According to r2SCAN, YCu5O4 (space group P-3m1, No. 164) has a total magnetic moment per atom of 0.0 μ_B/atom.
At the r2SCAN level, Ba4ScCrRu2O12 (space group P4/mmm) shows a maximum local magnetic moment of 2.27 μ_B, a μ_0M of 0.13 T and an energy of the lowest non-ferromagnetic order relative to the ferromagnetic state of -174 meV per magnetic atom.
At the r2SCAN level, the (22-1) surface of NaOsSiO5 (space group C2/c) shows a surface energy per unit area of 1.2 J/m^2.
At the r2SCAN+rVV10 level, SnS3 (space group P-1, No. 2) shows a total magnetic moment per atom of 0.0 μ_B/atom.
According to r2SCAN, Ca2GaPN4 (space group I-4) has an average volume per atom of 12 Å3/atom.
According to r2SCAN, Sc2B (space group R-3m) has a total magnetic moment per atom of 0.0 μ_B/atom.
At the r2SCAN level, Sr5O3 (space group P4/nmm, No. 129) shows a mass density of 3.71 g/cm³, a decomposition energy ΔE_d (compound minus competing phases) of 42 meV per atom, a crystal binding energy relative to isolated atoms of 4.38 eV per atom and a density of states at the Fermi energy of 0.16 per eV per atom.
According to r2SCAN+rVV10, WAsO4 (space group P3) has an average volume per atom of 15 Å3/atom.
At the r2SCAN level, V2CoH6 (space group I4/mmm, No. 139) shows a formation enthalpy of -0.1 eV per atom.
At the r2SCAN level, Hf5Ti2B2 (space group P2_1/m, No. 11) shows an average volume per atom of 17 Å3/atom.
At the r2SCAN level, Zr2VSi (space group P21/m) shows an average volume per atom of 19 Å3/atom.
According to r2SCAN, the Mn4PdPt3 (213) surface (space group I4/mmm, No. 139) has a surface energy per unit area of 2.0 J/m^2.